DFT results

crystal  space group  case  theory  remark  specific surface energy [J m-2]  experiment
ThNi(010) slab  #63  -  r²SCAN  -  1.00  -
Mo3N4(0001) slab  #166  -  r²SCAN+rVV10  -  1.98  -
Ti3AlB4N2(10-13) slab  #194  -  r²SCAN  -  3.05  -
Be2SiO4  R-3  (21-31) surface  r²SCAN  -  1.41  -
K2PbSnBr2Cl4(111) slab  #14  -  r²SCAN+rVV10  -  0.24  -
Pt3Ag2Au4(01-13) slab  #164  -  r²SCAN+rVV10  -  1.46  -
Dy2O2(O2)  C2/m  (201) surface  r²SCAN  -  1.13  -
La3GaN(100) slab  #221  -  r²SCAN  -  0.83  -
NaLiTeS3(100) slab  #14  -  r²SCAN  -  0.14  -
Cs2HfTe3(111) slab  #63  -  r²SCAN+rVV10  -  0.27  -
Rb15Sc7Ir8O30(010) slab  #12  -  r²SCAN  -  0.96  -
CsLaTe2  R-3m  (0001) surface  r²SCAN  may be polar  0.80  -
Mg3Te2Se(33-1) slab  #9  -  r²SCAN+rVV10  -  0.51  -
V2Re  P42/mnm  (100) surface  r²SCAN  -  3.00  -
Zn2Sn2SbP3(110) slab  #5  -  r²SCAN+rVV10  may be polar  0.84  -
Fe2O3(010) slab  #36  -  r²SCAN  -  0.95  Fe2O3 (haematite, R-3c): mean surface energy = 1.357 J/m² (surface free energy in vacuo)